Calculated properties

formula; symmetry; system; functional; formation energy [eV]
Ga₄N₃As; Pm, monoclinic; neutral vacancy on the Ga sublattice (V_Ga) (site 2 of 4), 32-atom cell, from the pure elements; DFT-PBEsol; 2.27
RuCuAl3; I4mm; neutral Ru-on-Cu antisite, 25-atom cell, from the pure elements; PET-MAD-S 1.6 (machine-learned potential); -1.79